DFT results

compound	space group	system	functional	remark	result
monoclinic NbW2S3Te3	Cm	neutral V_W center (10-fold site), 27-atom cell	LDA	-	DOS within ~0.4 eV of EF 0.453 states/eV per atom
hexagonal V2MoB6	P6/mmm	W_V center, 1 in 6	HSEsol	-	DOS within ~0.4 eV of EF 0.312 states/eV per atom
monoclinic HfZrO	P21/c	vanadium on the Zr site, 1 in 8	r2SCAN	-	DOS within ~0.4 eV of EF 0.377 states/eV per atom
cubic BaCuSi	P213	Cs_Ba center, 1 in 8	HSE12s	-	DOS within ~0.4 eV of EF 0.483 states/eV per atom
trigonal Ta3Co6AsP5	P31c	far pair	r2SCAN+rVV10	-	DOS within ~0.4 eV of EF 0.553 states/eV per atom
tetragonal SrCa2Cu2	P4/mbm	-	PBEsol+SOC	-	DOS within ~0.4 eV of EF 0.711 states/eV per atom
δ′-dititanium nitride	I41/amd	vanadium on the Ti site, 5% V	r2SCAN	-	DOS within ~0.4 eV of EF 0.478 states/eV per atom
tetragonal Cu3SbSe4	I-42m	Si_Cu center (site 2 of 2), 1 in 24	PBEsol	-	DOS within ~0.4 eV of EF 0.411 states/eV per atom
LaPdGa5	P4/mmm	-	LDA	-	DOS within ~0.4 eV of EF 0.425 states/eV per atom
BaIrO3	P63mc	-	rSCAN	-	DOS within ~0.4 eV of EF 0.444 states/eV per atom
hexagonal Nb2CuAl3	P63/mmc	-	LDA (VWN)	-	DOS within ~0.4 eV of EF 0.375 states/eV per atom
cubic TiNbZn4	F-43m	neutral Ti_Nb center, 24-atom cell	HISS	-	DOS within ~0.4 eV of EF 0.660 states/eV per atom
hexagonal Co3Si	P63/mmc	Ti_Co center, 1 in 18	r2SCAN+rVV10	-	DOS within ~0.4 eV of EF 0.996 states/eV per atom
monoclinic PtCdAg3	Cm	-	WC	-	DOS within ~0.4 eV of EF 0.302 states/eV per atom
Ni6AuCu2Sn3	I4/mmm	neutral H interstitial, 24-atom cell	HSE06	-	DOS within ~0.4 eV of EF 0.337 states/eV per atom
triclinic Sc3In7	P-1	Nb_Sc center (next to 10 In and 2 Sc), 1 in 9	WC	-	DOS within ~0.4 eV of EF 0.503 states/eV per atom
orthorhombic Ir2Si	Pnma	-	r2SCAN+SOC	-	DOS within ~0.4 eV of EF 0.461 states/eV per atom
tetragonal La2CuIn7	P4mm	neutral V_In center (site 2 of 5), 30-atom cell	r2SCAN	-	DOS within ~0.4 eV of EF 0.368 states/eV per atom
monoclinic PdF5	C2/c	neutral V_F center (site 3 of 3), 36-atom cell	HISS	-	DOS within ~0.4 eV of EF 0.382 states/eV per atom
rhombohedral Nb3N2	R-3c	-	OFR2	-	DOS within ~0.4 eV of EF 0.454 states/eV per atom
orthorhombic Y2Pt4Ga3Si	C222	Pb_Ga center (4-fold site), 1 in 9	WC	-	DOS within ~0.4 eV of EF 0.462 states/eV per atom
monoclinic Ga3B5N4As4	Cm	neutral As_Ga center (next to 1 N), 32-atom cell	HSE06	doubtful	DOS within ~0.4 eV of EF 0.062 states/eV per atom
Ir2HgO6	P-31m	-	SCAN	-	DOS within ~0.4 eV of EF 0.623 states/eV per atom; spin polarization P close to the Fermi level -1.60 %; largest single-site spin moment (m_max) 0.402 μB
NiAs-type titanium monoselenide	-	Zr_Ti center, 1 in 18	GFN1-xTB (tight binding)	-	DOS within ~0.4 eV of EF 3.730 states/eV per atom
BaOs4Sb12 skutterudite	-	neutral Xe_i center, 34-atom cell	r2SCAN	doubtful: the cell, or its vacuum, may be too small for this result	DOS within ~0.4 eV of EF 0.313 states/eV per atom
monoclinic In3Al2N4As	Cm	Pb_Al center (next to 1 N), 1 in 6	r2SCAN+SOC	-	DOS within ~0.4 eV of EF 0.106 states/eV per atom
La3Pt2Si4	C2/m	neutral La vacancy (site 2 of 2), 27-atom cell	HSE06	-	DOS within ~0.4 eV of EF 0.467 states/eV per atom
Hf2InN	R-3m	B substituting for N, 1 in 7	HSE06	-	DOS within ~0.4 eV of EF 0.296 states/eV per atom
Hf4Nb2Al3C3	C2/c	-	HSEsol	-	DOS within ~0.4 eV of EF 0.271 states/eV per atom
hexagonal Au3Ag	P63/mmc	neutral V_Au center, 24-atom cell	r2SCAN	-	DOS within ~0.4 eV of EF 0.257 states/eV per atom
tetragonal Mn4Co2SnSi	P-4m2	-	PBEsol	doubtful	DOS within ~0.4 eV of EF 0.814 states/eV per atom; largest single-site spin moment (m_max) 3.005 μB
cubic Co4CuSe8	F-43m	-	HSE06	-	DOS within ~0.4 eV of EF 0.316 states/eV per atom